Computed values

formula	space group	system	functional	remark	result
RbAuS2 (100)	P4/mbm	15.3 Å thin film	hybrid DFT (HSE06)	-	calculated band gap 1.89 eV
Zr5Rh4Cu	P4/mmm	-	hybrid DFT (HSE06)	-	calculated band gap 0.00 eV
ZnSnWO6	P-31c	-	DFT (PBEsol)	-	mean electronic relative permittivity 5.766; long-wavelength refractive index (mean over directions) 2.401; birefringence (extraordinary less ordinary index) -0.102
Zr8Au (101)	I4/mmm	11.6 Å thin film	hybrid DFT (HSE06)	doubtful: it includes the strain energy of another functional's geometry	surface energy 1.72 J/m2
Na2AcYS4	P2/m	As substituting for S (next to 2 Ac, 3 Na and 1 Y), 1 in 16	DD-r2SCANH	doubtful: differences from other cells or methods may come from unequal k-meshes, smearings or other settings	largest spin moment on one atom 0.362 μB
LaRh2NiGa4	R-3m	-	PET-OMat-S (machine-learned potential)	-	elastic constant C44 47.19 GPa; Poisson's ratio (Hill average) 0.324; longitudinal speed of sound in a polycrystal 4.457 km/s; transverse speed of sound in a polycrystal 2.273 km/s; elastic Debye temperature 293.3 K
MnTiVS4 (010)	Cm	8.1 Å thin film	DFT (r2SCAN)	-	largest spin moment on one atom 4.392 μB
Pd2AgSe4	Fd-3m	neutral Ag-on-Pd antisite, 56-atom cell	HSE03	-	density of states within about 0.4 eV of the Fermi level 0.418 states/eV per atom